First-principles data

| formula | case | method | remark | result |
|---|---|---|---|---|
| rhombohedral aluminum trifluoride | Cu interstitial (Cu$_{i}$) | r2SCAN | - | minimum Cu–F interatomic distance in charge state +2 1.94 Å; minimum Cu–F interatomic distance in charge state 0 2.24 Å; minimum Cu–F interatomic distance in charge state -1 2.28 Å |
| orthorhombic yttrium trifluoride | substitutional Cu impurity at the Y site (Cu$_{Y}$) | r2SCAN | this charge state isn't settled | minimum Cu–F interatomic distance in charge state -1 1.92 Å; off-centre displacement of the Cu atom at charge -1 0.83 Å; minimum Cu–F interatomic distance in charge state -4 2.14 Å; off-centre displacement of the Cu atom at charge -4 1.29 Å |